At the HSE12 level, the (100) As1 P1 Rh1 surface [P2<sub>1</sub>] (film 16.2 angstroms in thickness) (remark: doubtful) shows a calculated smallest direct gap of 0.637 eV.